DFT results

compound, space group, case, method, remark, result
orthorhombic TiHfSi₂O₈(010) surface, Immm, 9.4 Å film, MACE-MPA-0 (machine-learned potential), -, surface energy 0.81 J/m2
HfGe3Si2N8, R3m, -, r2SCAN+SOC, -, calculated widest gap near the Fermi level 2.236 eV; calculated gap between filled and empty levels 2.236 eV
hexagonal Ru₃Cr, P6₃/mmc, -, r2SCAN, -, volume 13.1 Å³/atom
cubic Zn₄RhY, F-43m, "Hf_Y defect, 1 in 4", r2SCAN, doubtful, net spin moment of the cell 0.333 μB; largest spin moment on one atom 0.059 μB
tetragonal Mo₂W₃Ta, P4/mmm, -, LDA, -, density of states within about 0.4 eV of the Fermi level 0.468 states/eV per atom
tavorite LiPVO₄F, -, "Mo_V defect (site 1 of 2), 16.7% Mo", r2SCAN, -, net spin moment of the cell 13 μB
triclinic In₅As₂P₂Sb, P1, -, BLYP, doubtful: it includes the strain energy of another functional's geometry, energy of mixing from In5As4Sb and In5P4Sb in the I-4 structure 2.373 meV/atom
monoclinic Zn₆Au₂Pd(001) surface, C2/m, 7.8 Å film, LDA, -, density of states within about 0.2 eV of the Fermi level 0.303 states/eV per atom
trigonal GaSiO₃, P-31m, -, HSE06, -, electron effective mass 0.38 m_e
tetragonal SnPt₆Mg, P4/mmm, "V_Pt⁰ defect (next to 4 Mg and 8 Pt), 32-atom cell, from the pure elements", PBEsol, -, formation energy 2.24 eV
orthorhombic ZnCd₄S₄Te, Imm2, -, r2SCAN, -, formation energy -0.76 eV/atom
cubic Rh₇Y, Fm-3m, "V_Rh⁰ defect (next to 12 Rh), 32-atom cell", HSE06, -, density of states within about 0.4 eV of the Fermi level 0.648 states/eV per atom
monoclinic Ru₂NaKO₆, C2/c, -, MACE-MPA-0 (machine-learned potential), not the ground state; doubtful: it relaxed to a cell whose proportions differ from the given one's by over 8%, formation energy -1.31 eV/atom
monoclinic Co₇PtSi₃Ge, Pm, "Bᵢ⁰ defect, 24-atom cell", r2SCAN, -, density of states within about 0.4 eV of the Fermi level 0.514 states/eV per atom; spin polarisation near the Fermi level -21.34 %; net spin moment of the cell 8.777 μB; largest spin moment on one atom 1.165 μB
monoclinic YSeO₃F, P2₁/m, -, PBEsol, -, formation energy -2.47 eV/atom
H4Al2Si2O9, P1, "sheet, 2 layers", r2SCAN+D3(BJ), -, cleavage energy 0.86 J/m2
Ba3ZrRu2O9, P63/mmc, "S substituting for O (next to 2 Ru), 1 in 18", r2SCAN, -, density of states within about 0.4 eV of the Fermi level 0.434 states/eV per atom
orthorhombic Co₆NbTi₅(010) surface, Immm, 9.7 Å film, r2SCAN+rVV10, doubtful: it includes the strain energy of another functional's geometry, surface energy 3.23 J/m2
monoclinic Sn₂Ga₃Co₅, P2₁/m, "V_Sn⁰ defect (8-fold site), 40-atom cell", PBEsol, doubtful: it relaxed to a cell whose proportions differ from the given one's by over 8%, density of states within about 0.4 eV of the Fermi level 1.089 states/eV per atom; spin polarisation near the Fermi level -17.06 %; net spin moment of the cell 5.543 μB; largest spin moment on one atom 0.993 μB
Mg14InSn, P4/mmm, "neutral N interstitial, 32-atom cell", r2SCAN, -, largest shift of a host atom 0.106 Å
MgYRh4Sb2, R-3m, "(11-20) surface, 4.4 Å film", HSE06, -, calculated band gap 0.00 eV
monoclinic NiPd₂Te₄, C2/m, -, PET-OMat-S (machine-learned potential), -, lowest optical phonon at the zone centre (negative if imaginary) 49.85 cm⁻¹
orthorhombic Al₂GaInP₄, Amm2, "V_Al⁰ defect, 32-atom cell", r2SCAN, -, net spin moment of the cell 1 μB; largest spin moment on one atom 0.226 μB
tetragonal Nb₄N₃, -, "Ca_Nb defect (5-fold site), 1 in 20", HSE06, -, density of states within about 0.4 eV of the Fermi level 0.319 states/eV per atom